Computed values

At the PBEsol at r2SCAN's lattice level, a complex of silver on the zinc site and sodium on the zinc site in wurtzite zinc(II) oxide (space group #186) (charge 0, Cs symmetry) shows an average distance between the defect Na atom and 4 neighboring O atoms of 2.203 angstrom.